Calculated properties

When the strontium cobalt nitride Sr₃CoN₃ (space group P6₃/m) is calculated with r2SCAN, the net magnetic moment μ is 0.0 μB/atom.
When InAlSe2 (space group C2/c) is calculated with HSE06 + SOC, the S (undoped, τ ∝ 1/DOS, 300 K) is -720 uV/K, the S (undoped, τ ∝ 1/DOS, 600 K) is -400 uV/K and the S (undoped, τ ∝ 1/DOS, 900 K) is -290 uV/K.
We ran r2SCAN on KScH2As2O8 (space group C2/c) (at 300 K) and found that its intragrain lattice thermal conductivity along a for a grain size of 100 nm is 0.95 W/mK, its lattice contribution to the thermal conductivity along b within one grain of size 100 nm is 1.2 W/mK and its lattice thermal conductivity κL of an individual 100 nm crystallite along the c axis is 1.6 W/mK.
When the gallium tin selenide Ga₄SnSe₇ (space group Pc) is calculated with r2SCAN+rVV10 and r2SCAN, the C44 is 16.8 GPa, the C55 is 10.9 GPa, the C66 is 14.8 GPa, the C15 is -0.2 GPa, the C25 is -0.5 GPa and the C35 is -4.2 GPa.
When the barium chromium fluoride BaCrF₅ (space group P2₁2₁2₁) is calculated with r2SCAN+U and HSE06, the highest polar longitudinal optical phonon frequency is 637 cm^-1.
When the manganese titanium oxide Mn₂TiO₄ (space group P4₃22) is calculated with r2SCAN+U, the specific isochoric heat capacity cv at T = 298 K is 0.622 J/g·K.
When the bismuth aluminum bromide BiAlBr₆ (space group P1̄) is calculated with r2SCAN+rVV10, the phonon contribution to the Helmholtz free energy (T = 50 K) is 22 meV atom⁻¹, the phonon contribution to the Helmholtz free energy (T = 100 K) is 13 meV atom⁻¹, the phonon contribution to the Helmholtz free energy (T = 200 K) is -18 meV atom⁻¹, the phonon contribution to the Helmholtz free energy (T = 298 K) is -59 meV atom⁻¹, the phonon contribution to the Helmholtz free energy (T = 600 K) is -231 meV atom⁻¹ and the phonon contribution to the Helmholtz free energy (T = 1000 K) is -519 meV atom⁻¹.
We ran r2SCAN on D022 Al₃Hf (space group I4/mmm) and found that its critical temperature Tc (Coulomb pseudopotential μ* = 0.10) is 0.00 K and its critical temperature Tc (Coulomb pseudopotential μ* = 0.16) is 0.00 K.
We ran HSE06 + SOC on CB electrons in LiBrO₄·3H₂O (space group P6₃mc) and found that its thermopower at 300 K for a doping level of 1e+18 cm⁻³ is -469 uV/K, its thermopower at 300 K for a doping level of 1e+19 cm⁻³ is -274 uV/K, its thermopower at 300 K for a doping level of 1e+20 cm⁻³ is -108 uV/K and its thermopower at 300 K for a doping level of 1e+21 cm⁻³ is -27 uV/K.
When the cesium dysprosium zinc selenide CsDyZnSe₃ (space group Cmcm) is calculated with r2SCAN+rVV10, the average self-force constant of Cs is 29 N/m, the average self-force constant of Dy is 121 N/m, the average self-force constant of Zn is 95 N/m and the average self-force constant of Se is 102 N/m.
When NaYRuH6 (space group F-43m) is calculated with r2SCAN (remark: without LO-TO splitting), the ω_max(Γ) is 1892 cm^-1.
We ran r2SCAN+rVV10 on the lead fluoride PbF₄ (space group I4/mmm) and found that its calculated minimum direct band gap is 2.85 eV and its calculated Eg^SOC is 2.70 eV.